Calculated properties

Formula  Case  Method  Remark  Segregation energy from the film's middle (negative if favorable) [eV per Zn]
a free-standing (-111) film of 6 cation layers cut from monoclinic (P21/c) ZrO2  bare, doped with 1 Zn for Zr and 1 O vacancy per 44 Å² cell, dopants in the outermost cation layer  PBEsol on r²SCAN+rVV10 geometries  the same calculation in r2SCAN+rVV10 missed its lab check  -1.708